* unsupported (111) nanosheet comprising 8 cationic layers of m-ZrO₂ (P21/c), adsorbate density 4 H₂O/49 Å² on each face: r2SCAN on r2SCAN+rVV10 geometries (remark: not checked against measurements; sensitive to the arrangement of H) magnitude of the vacuum-level step across the film 0.00 eV
* free-standing HfO₂ slab (parent phase: tetragonal P42/nmc, orientation: (001), cation layers: 6), Miller indices referred to a 3.6 × 3.6 × 5.2 Å cell, 1 H₂O adsorbed per 25 Å² surface cell on each side: PBEsol on r2SCAN+rVV10 geometries (remark: not checked against measurements; the film left that phase as it relaxed, and what it became depends on the search; sensitive to the arrangement of H) magnitude of the vacuum-level step across the film 0.00 eV
* free-standing Hf₀.₅Zr₀.₅O₂ slab (parent phase: tetragonal P42/nmc, orientation: (110), cation layers: 2), indexing cell: 3.6 × 3.6 × 5.2 Å, cation order: alternating Hf/Zr planes, H₂O coverage: 2 per 26 Å² cell on each face: r2SCAN+rVV10 (remark: not checked against measurements; sensitive to the arrangement of H) magnitude of the vacuum-level step across the film 0.02 eV